formula	theory	remark	hole barrier [eV]
amorphous Y0.9B0.1O1.29N0.14 on 4H-SiC	r2SCAN with hybrid band edges	a learned potential made the glass	1.576